Calculated properties

Within r²SCAN+rVV10, Au3Sn4SiP6 (I-42m) is found to have a computed band gap of 0.36 eV.
Al5Sb4P (R3m) was studied in HSE06 hybrid DFT, where its computed E_g (direct) equals 0.95 eV and its computed band gap including spin-orbit coupling equals 0.73 eV.
NdWN3 (Pna2_1) (gap: own, wavelength: 1550, thickness: 500) was studied in r²SCAN with independent particles and r²SCANh's gap, at long wavelengths, where its index of refraction n(λ → ∞) at the independent-particle level equals 3.25 and its IPA birefringence Δn(0) in the static limit equals 0.265.
Within r2SCAN meta-GGA, FeCoNi2 (Cmcm) is found to have a net magnetization of 1.45 μ_B/atom.
NaLi7Zn4Se4S4 (P3m1) was studied in r²SCAN, of the electrons alone, at long wavelengths, where its birefringence δ equals 0.102 and its refr. index equals 2.231.
Within r²SCAN, from the Fermi surface, Y5Cd2Bi (I4/mcm) is found to have a direction-averaged plasma frequency of 1.67 eV.
OsW2Te4 (P1) was studied in r²SCAN+rVV10, where its r2SCAN Boltzmann-transport lattice thermal conductivity κ_l along the best-conducting direction at 300 K equals 5.90 W/(m·K).
HfZr2Ta2O11 (Pnma) was studied in r2SCAN meta-GGA, where its modulus of rigidity (G) equals 86 GPa and its modulus of elasticity in tension equals 229 GPa.
Within strained cells' levels (r²SCAN, without spin-orbit coupling), PbS3 (P2_1/m) is found to have a hole deformation potential Ξ_h of 1.8 eV.
Nb6IrSi (F4_132) was studied in r2SCAN meta-GGA, where its net magnetization equals 0.00 μ_B/atom.
Within r²SCAN+rVV10, LaThAs2 (P4/mmm) is found to have a density of 7.74 g/cm³, a ΔE vs. competing phases of 12 meV per atom, an E_coh of 5.89 eV per atom and an electronic density of states at the Fermi level N(E_F) of 0.39 per eV per atom.
Within the bands' velocities (r²SCAN, with PBEsol's spin-orbit correction), OsPtAl2 (P4/mmm) (spin-orbit: if heavy) is found to have an intraband plasma energy at the r2SCAN level of 4.70 eV.